Simulation summary

C54 TiSi2 (space group Fddd)
functional: DFT (PBEsol)
density of states N(E) averaged over approximately EF ± 0.2 eV: 0.366 states/eV per atom